Computed values

We ran DD-RSH-CAM on Cl on As's site in Al2SbAs (P-4m2) (an ordered alloy) (remark: spin-orbit coupling matters here, and is left out) and found that its transition level above valence band (+2/0) is 0.75 eV and its transition level below conduction band (+2/0) is 0.67 eV.
When the Al_Sn–Al_Sn complex in tetragonal rutile stannic oxide (ground-state structure at each charge state q) is calculated with DD-r2SCAN (remark: not checked against measurements), the transition level above valence band (0/-1) is 1.27 eV, the pressure coefficient of the transition level's height above the valence band (0/-1) is -7 meV/GPa and the pressure coefficient of the transition level's depth below the conduction band (0/-1) is 61 meV/GPa.
We ran HISS on the Ge_Si–Ti_Si complex in 4H-carborundum (#186) (Si(h) and Si(k) sites, total magnetization 0 μ_B (q = 0) and 1 μ_B (q = -1)) (remark: the pair isn't bound at some charges; this method missed its lab check) and found that its transition level above valence band (0/-1) is 3.07 eV and its transition level below conduction band (0/-1) is 0.61 eV.
When the Al_C defect in Si2CN4 (silicon carbodiimide nitride) (#41) is calculated with DD-RSH-CAM (remark: the carriers may be the host's own; this method missed its lab check), the transition level above valence band (0/-1) is 3.14 eV and the transition level below conduction band (0/-1) is 4.32 eV.
We ran dielectric-dependent range-separated hybrid r2SCAN on a freestanding 2H-phase WSe2 monolayer with one W atom replaced by Ta under 2% in-plane biaxial compression (remark: depends on the cell's size; a charge is only barely stable; such values missed their lab check) and found that its transition level above valence band (+1/0) is 0.08 eV, its transition level below conduction band (+1/0) is 2.59 eV and its transition level relative to the vacuum level (+1/0) is -5.62 eV.
When the N_O–P_Si complex in zircon (ZrSiO4) (ground-state structure at each charge state q) is calculated with hybrid DFT (HSE06) (remark: not checked against measurements), the transition level above valence band (0/-2) is 6.08 eV, the pressure coefficient of the transition level's height above the valence band (0/-2) is 28 meV/GPa and the pressure coefficient of the transition level's depth below the conduction band (0/-2) is -1 meV/GPa.
When a Bi substitutional on Al in magnesium aluminate spinel (Fd-3m, No. 227) is calculated with r2SCAN with HSE06 band edges (remark: spin-orbit coupling matters here, and is left out; a charge may not be stable; the host's gap may be too narrow), the transition level above valence band (0/-1) is 6.32 eV, the transition level below conduction band (0/-1) is 0.86 eV, the transition level above valence band (-1/-2) is 6.32 eV and the transition level below conduction band (-1/-2) is 0.86 eV.
When a substitutional vanadium impurity at the Ga site in GaAl7N8 (#8) (chemically ordered alloy) is calculated with G0W0 from r2SCAN + r2SCAN relaxation energies (remark: less sure for a partly filled d or f shell; the host's gap may be too narrow; not converged with the cell's size; not checked against measurements), the transition level above valence band (+2/+1) is 1.83 eV.